First-principles data

LDA on r²SCAN+rVV10 geometries gives a freestanding HfO$_2$ membrane with (010) faces and 6 cation layers, derived from the polar oIII polymorph (Pca2_1) (polar axis c, at +3% biaxial strain, bare) (remark: not checked against measurements) an energy of the equally strained crystal that it was cut from relative to the bulk monoclinic (P21/c) phase without strain of 159.2 meV per cation.
r²SCAN+rVV10 predicts that a freestanding Hf$_{0.5}$Zr$_{0.5}$O$_2$ membrane with (011) faces and 8 cation layers, derived from the polar oIII polymorph (Pca2_1) (polar axis c, Hf and Zr in alternate planes, at -1.5% biaxial strain, bare, faces named by its polarization as cut) (remark: not checked against measurements) has an energy of the equally strained crystal that it was cut from relative to the bulk monoclinic (P21/c) phase without strain of 57.4 meV per cation.
one-shot HSE06 on r²SCAN+rVV10 orbitals and geometries gives a t-ZrO$_2$ (100) slab in vacuum (P42/nmc, 8 cation layers) (indexed on a 3.6 × 3.6 × 5.2 Å cell, at +3% biaxial strain, bare) (remark: not checked against measurements) an energy of the equally strained crystal that it was cut from relative to the bulk monoclinic (P21/c) phase without strain of 147.0 meV per cation.